Calculated properties

With r²SCAN+rVV10, we obtain for Cu2ZnSiS4 (space group Pmn21) (+0.75% biaxial strain in the (001) plane) a computed smallest direct gap of 1.710 eV. Experiment gives unstrained Cu2ZnSiS4 (wurtz-stannite, Pmn21) a smallest direct gap of 3.48 eV (single crystal, E parallel to c, extrapolated to 0 K, piezoreflectance).
Calculations on rhombohedral BaBiO3 (space group R-3) with optB88-vdW (remark: doubtful: the cell's symmetry or starting geometry may have kept it from a lower structure) yield a computed smallest direct gap of 1.122 eV.
With DD-PBE0, we obtain for InAlN2 (space group P3m1) a computed smallest direct gap of 2.078 eV. As measured, Al0.5In0.5N (alloy, wurtzite, P63mc) has an optical gap of 2.56 eV (film, sputtered on sapphire, degenerate n-type 10^20-10^21 cm-3, Burstein-Moss shifted).
With HSE06, we obtain for ZnGaPO (space group Pca21) a computed smallest direct gap of 1.996 eV, a hole mass (harmonic mean over directions) of 1.123 m_e, a shear modulus (Hill average) of 48.29 GPa, a Young's modulus (Hill average) of 124.7 GPa, a Poisson's ratio (Hill average) of 0.291 and a longitudinal speed of sound in a polycrystal of 5.847 km/s.